Calculated properties

r²SCAN predicts that Ba8Ta16PoO24(PO3)(PO4)15 (P1) has a V/N of 14.3 Å³/atom. r²SCAN+U predicts that dicalcium ferrite (Pbam) (remark: with most of the surface rearranged) has a Wulff-averaged surface energy of 1.12 J m-2, a degree of flatness of the equilibrium particle shape of 1.05, an elongation of the Wulff shape of 1 and a formation energy of a 5 nm nanoparticle of -2.305 eV/atom. HSE06 predicts that Sr₂Ca(BO₃)₂ (C2/m) has a V/N of 12.6 Å³/atom. HSE06 gives Fe₃Co₈Si₅ (Pm-3m) a calculated bandgap of 0.00 eV. r²SCAN gives a (211) slab of Cd₂TiGeO₆ (P2₁/c) a surface energy σ of 0.99 J m-2. PBE0 gives Sr₁₆CuHf₇O₃₂ (P2/m) a density of 6.40 g/cm3 and an energy above the convex hull of competing phases of 47 meV per atom. PBEsol gives ScTa3C3 (I4132) an enthalpy of formation of -0.71 eV/atom. PBEsol predicts that BaZr2RuGe (P4/nmm) has a shear modulus of 21 GPa and a Young modulus of 49 GPa.